Computed values

## hexagonal WC (#187), Bi impurity, element-rich limits at μ_i = μ_i(pure element) or where a vacancy formation energy reaches zero, other compounds neglected
DFT (r2SCAN) results
remark: this method missed its lab check
equilibrium activation energy of diffusion by W vacancies, from its most stable site (W-rich): 9.75 eV
equilibrium activation energy of diffusion by C vacancies, from its most stable site (W-rich): 9.07 eV
equilibrium activation energy of diffusion by W vacancies, from its most stable site (C-rich): 9.29 eV
equilibrium activation energy of diffusion by C vacancies, from its most stable site (C-rich): 10.46 eV

## trigonal W2C (#162), Cd impurity, element-rich limits at μ_i = μ_i(pure element) or where a vacancy formation energy reaches zero, other compounds neglected
optB86b-vdW on r2SCAN geometries results
remark: the same calculation in r2SCAN missed its lab check
equilibrium activation energy of diffusion by W vacancies, from its most stable site (W-rich): 4.57 eV
equilibrium activation energy of diffusion by W vacancies, from its most stable site (C-rich): 4.49 eV